First-principles data

- In4BAs4Sb (space group R3m, rhombohedral): r²SCAN ρ_calc 5.500 g/cc, mean nearest-neighbour (NN) spacing 2.502 Å, cell parameter a 4.224 Å, lattice parameter c 52.25 Å, mean bond length between the In site and its 4 nearest neighbours 2.654 Å
- CH7P7O4 (space group Pc, monoclinic), (100) plane strained biaxially by +2%: rVV10 theoretical energy band gap 1.1 eV
- W6Nb7O30 (space group P3, trigonal): BLYP formation energy per atom -2.5 eV per atom
- CdI2-type silicon(IV) sulfide (space group P-3m1, trigonal), applied [0001]–[11-20] shear of +6.75%: rev-vdW-DF2 theoretical minimum direct band gap 1.852 eV
- ZrRb2Br6 (space group Fm-3m, cubic): HLE17 theoretical minimum direct band gap 2.938 eV
- MgCd3S3Se (space group P4/mmm, tetragonal): PET-MAD-S 1.6 (machine-learned potential) softest optical mode frequency at q = 0 (negative if unstable) 54.33 cm^-1
- GaFe2C (space group P-6m2, hexagonal): SOGGA net magnetic moment μ 0.0 μ_B/atom
- α-trizinc diphosphide, external pressure of 20 GPa: r²SCAN theoretical energy band gap 0.5 eV [experimental value: Zn3P2 (P42/nmc) at ambient pressure: band gap 1.5 eV]
- ScNaO2 (space group R-3m, rhombohedral): r2SCAN+D3(BJ) m_e* 0.52 m0
- SnHfPb2O6 (space group Fm-3m, cubic): GGA-PBEsol (remark: doubtful) hole eff. mass (directional harmonic avg.) 0.789 m0
- Cd2ZnCo2La4 (space group Pm, monoclinic), (001) plane strained biaxially by +3%: vdW-DF3-opt2 density of electronic states g(E) within roughly 0.2 eV on either side of the Fermi level 0.822 states/eV per atom
- ZnCd3Te4 (space group C2/m, monoclinic): SG4 density of electronic states g(E) within roughly 0.2 eV on either side of the Fermi level 0.283 states/eV per atom
- gahnite (zinc aluminate), under uniaxial strain of -1% in the [110] direction: HSE ρ_calc 4.624 g/cc, mean nearest-neighbour (NN) spacing 1.913 Å, minimum distance from O to its nearest neighbors 1.905 Å, maximum first-shell bond length around oxygen 1.952 Å, mean transverse normal strain 0.268 % [experimental value: unstrained ZnAl2O4 (gahnite, Fd-3m): density 4.62 g/cm³]
- Ba2Ca2AsBiS (space group I4mm): HSE ρ_calc 4.634 g/cc, mean nearest-neighbour (NN) spacing 2.989 Å, cell parameter a 5.207 Å, lattice parameter c 17.73 Å, mean bond length between the As site and its 9 nearest neighbours 3.555 Å
- AgAuLu (space group I4mm, tetragonal): optB86b-vdW+SOC density of electronic states g(E) within roughly 0.2 eV on either side of the Fermi level 0.338 states/eV per atom
- CuAl2NSe2 (space group I-4m2): PET-MAD-S 1.6 (machine-learned potential) formation energy per atom -0.8 eV per atom
- MnRaTeO6 (space group P312, trigonal), external pressure of 2 GPa: AK13 (remark: doubtful) m_e* 1.35 m0
- Sr2Pd3AgBi4 (space group P-4m2): LDA (VWN) density of electronic states g(E) within roughly 0.2 eV on either side of the Fermi level 0.417 states/eV per atom
- In6WO12 (space group R-3), +2.4% biaxial strain in the (10-10) plane: r²SCAN m_e* 0.26 m0
- AgGa2S3Br (space group Cm), on the lattice of AgGa2S3I: r²SCAN bulk modulus 32 GPa
- SnCrMn2S6 (space group R3, rhombohedral): HSE theoretical energy band gap 0.0 eV
- Zr4GeSSe9 (space group Cm, monoclinic): rev-vdW-DF2 theoretical energy band gap 0.0 eV
- SnNbHf2S8 (space group P2/m, monoclinic), under uniaxial strain of +2% in the [001] direction: optB88-vdW density of electronic states g(E) within roughly 0.4 eV on either side of the Fermi level 0.280 states/eV per atom
- Ta2Se3 (space group P21/m, monoclinic), (001) plane strained biaxially by +3%: HSE average volume per atom 21 Å^3/atom